Crystal & Symmetry & Functional & Energy relative to the WC type structure [meV/atom] \\
\hline
zinc-blende TaN & - & PET-MAD-S 1.6 (machine-learned potential) & 508.4 \\
WC & P6$_3$/mmc & RPA@r²SCAN & 222.2 \\
TiN & P6$_3$/mmc & MACE-MPA-0 (machine-learned potential) & -50.27 \\